We ran ωB97M-V/C-PCM//B3LYP-D4 on the aqueous cleavage of the Si-Si bond of SiF3-SiH(SiH3)2 (a cluster model of silicon) by water (3 further explicit waters, in pure water, associative path) (remark: this method missed its lab check) and found that its Gibbs energy of the third intermediate relative to the separated reactants (adduct, 25 °C) is 21.6 kJ/mol, its Gibbs energy of the fourth transition state relative to the separated reactants (Si-Si breaks and 2 H transfers, 25 °C) is 94.6 kJ/mol and its Gibbs energy of the product complex relative to the separated reactants (25 °C) is -73.1 kJ/mol.

We ran ωB97M-V/SMD//B3LYP-D4 on H3PO4 attack on a Ti(OH)3-OTi(OH)3 cluster representing TiO2 with Ti–O bond rupture in aqueous medium (1 extra explicit water, etchant concentration 1 mol dm⁻³, route on which the metal binds the new group first) (remark: this method missed its lab check; includes the metal's uptake of water; the metal may hold too few waters; forms with a further bridge, which can be much lower, were left out) and found that its Gibbs energy of the third intermediate relative to the separated reactants (with the bond whole and a new group other than water on the metal, 25 °C) is -14.4 kJ/mol and its Gibbs energy of the product complex relative to the separated reactants (25 °C) is 4.0 kJ/mol.

We ran PBE0-D3(BJ)/SMD//B3LYP-D4 on Si(OH)2F–OSi(OH)3 + H3O⁺(aq) (Si–O acid hydrolysis, SiO2 cluster model) (+1 explicit H2O, [etchant] = 1 M, associative route) (remark: this method missed its lab check; with so few waters the separated reactants lie too high, so the etchant seems too reactive) and found that its Gibbs energy of the third intermediate relative to the separated reactants (adduct, 25 °C) is 91.2 kJ/mol and its Gibbs energy of the product complex relative to the separated reactants (25 °C) is 46.0 kJ/mol.

When the aqueous cleavage of the B-N bond of B(NH2)2-NHB(NH2)2 (a cluster model of boron nitride) by acid hydrolysis with H3O⁺ (3 further explicit waters, etchant at 1 mol/L, associative path) is calculated with ωB97M-V/C-PCM//B3LYP-D4 (remark: this method missed its lab check), the Gibbs energy of the third intermediate relative to the separated reactants (adduct, 25 °C) is -70.7 kJ/mol, the Gibbs energy of the fourth intermediate relative to the separated reactants (adduct, 25 °C) is -15.3 kJ/mol, the Gibbs energy of the fifth intermediate relative to the separated reactants (adduct, 25 °C) is -45.1 kJ/mol, the Gibbs energy of the sixth transition state relative to the separated reactants (B-N breaks, 25 °C) is -15.6 kJ/mol and the Gibbs energy of the product complex relative to the separated reactants (25 °C) is -46.8 kJ/mol.

When silicon nitride Si-N scission by HF2⁻ with NH4⁺ (aqueous, cluster model SiF3-NHSiH3) (associative reaction path, 1 M etchant as a preformed complex, 3 added explicit waters) is calculated with ωB97M-V/SMD//B3LYP-D4 (remark: this method missed its lab check), the Gibbs energy of the third intermediate relative to the separated reactants (adduct, 25 °C) is -55.2 kJ/mol and the Gibbs energy of the fourth transition state relative to the separated reactants (2 H transfers, 25 °C) is -39.0 kJ/mol.

We ran ωB97M-V/C-PCM//B3LYP-D4 on the aqueous cleavage of the Si-N bond of Si(NHSiH3)(NH2)2-NHSiH3 (a cluster model of silicon nitride) by two HF (3 further explicit waters, etchant at 1 mol/L, its parts already together, associative path) (remark: this method missed its lab check) and found that its Gibbs energy of the third intermediate relative to the separated reactants (adduct, 25 °C) is -85.4 kJ/mol, its Gibbs energy of the fourth transition state relative to the separated reactants (H transfer, 25 °C) is -47.3 kJ/mol, its Gibbs energy of the fourth intermediate relative to the separated reactants (adduct, 25 °C) is -42.1 kJ/mol, its Gibbs energy of the fifth transition state relative to the separated reactants (H transfer, 25 °C) is -46.3 kJ/mol, its Gibbs energy of the fifth intermediate relative to the separated reactants (adduct, 25 °C) is -51.2 kJ/mol and its Gibbs energy of the sixth transition state relative to the separated reactants (Si-N breaks, 25 °C) is -42.0 kJ/mol.

We ran r2SCAN-D4/SMD//B3LYP-D4 on Ti-O bond breaking by HF2⁻(aq) in TiO2 modeled as a TiF3-OTi(OH)3 cluster (3 additional explicit water molecules, 1 M etchant, pathway in which the metal first binds the incoming group) (remark: this method missed its lab check; includes the metal's uptake of water; the metal may hold too few waters; forms with a further bridge, which can be much lower, were left out) and found that its Gibbs energy of the third intermediate relative to the separated reactants (with the bond whole and a new group other than water on the metal, 25 °C) is -98.6 kJ/mol.

We ran LC-ωPBE-D3(BJ)/SMD//B3LYP-D4 on Sc-O bond breaking by HF2⁻(aq) in Sc2O3 modeled as a ScCl2(H2O)-OSc(OH)2(H2O) cluster (3 additional explicit water molecules, 1 M etchant, pathway in which the metal first binds the incoming group) (remark: this method missed its lab check; includes the metal's uptake of water; the metal may hold too few waters; forms with a further bridge, which can be much lower, were left out) and found that its Gibbs energy of the third intermediate relative to the separated reactants (with the bond whole and a new group other than water on the metal, 25 °C) is -123.5 kJ/mol, its Gibbs energy of the fourth transition state relative to the separated reactants (Sc-O breaks, 25 °C) is -105.0 kJ/mol and its Gibbs energy of the product complex relative to the separated reactants (25 °C) is -130.0 kJ/mol.

We ran r2SCAN-D4/SMD//B3LYP-D4 on the aqueous cleavage of the Si-O bond of Si-OH at a corner of the cage Si4O6, whose other corners bear H (a cluster model of SiO2) by acid hydrolysis with H3O⁺ (3 further explicit waters, etchant at 1 mol/L, associative path) (remark: this method missed its lab check; probably too high, as the hydronium must stay beside the bond) and found that its Gibbs energy of the third intermediate relative to the separated reactants (adduct, 25 °C) is 57.3 kJ/mol, its Gibbs energy of the fourth transition state relative to the separated reactants (Si-O breaks, 25 °C) is 66.5 kJ/mol and its Gibbs energy of the product complex relative to the separated reactants (25 °C) is 29.7 kJ/mol.

We ran ωB97M-V/SMD//B3LYP-D4 on Si-N bond breaking by acid hydrolysis (H3O⁺ in water, Si3N4 cluster model Si(NHSiH3)2(NH2)-NHSiH3) (explicit solvation by 3 further H2O, 1 mol dm⁻³ etchant, by an associative mechanism) (remark: this method missed its lab check) and found that its Gibbs energy of the third intermediate relative to the separated reactants (adduct, 25 °C) is -17.6 kJ/mol and its Gibbs energy of the fourth intermediate relative to the separated reactants (adduct, 25 °C) is -24.2 kJ/mol.

We ran PBE0-D3(BJ)/SMD//B3LYP-D4 on the breaking of the Si-N bond by F⁻(aq) in silicon nitride modeled as the cluster Si(NH2)2(OH)-NH2 (explicit solvation by 3 further H2O, 1 mol dm⁻³ etchant, by an associative mechanism) (remark: this method missed its lab check) and found that its Gibbs energy of the third intermediate relative to the separated reactants (adduct, 25 °C) is 32.3 kJ/mol.

When the aqueous cleavage of the Si-N bond of Si(NH2)2(OH)-NHSiH3 (a cluster model of silicon nitride) by HF (6 further explicit waters, etchant at 1 mol/L, associative path) is calculated with ωB97M-V/SMD//B3LYP-D4 (remark: this method missed its lab check), the Gibbs energy of the third intermediate relative to the separated reactants (adduct, 25 °C) is -49.2 kJ/mol, the Gibbs energy of the fourth transition state relative to the separated reactants (Si-F forms, 25 °C) is -14.4 kJ/mol, the Gibbs energy of the fourth intermediate relative to the separated reactants (adduct, 25 °C) is -62.8 kJ/mol, the Gibbs energy of the fifth transition state relative to the separated reactants (H transfer, 25 °C) is -30.5 kJ/mol, the Gibbs energy of the fifth intermediate relative to the separated reactants (adduct, 25 °C) is -33.1 kJ/mol and the Gibbs energy of the sixth intermediate relative to the separated reactants (adduct, 25 °C) is -30.8 kJ/mol.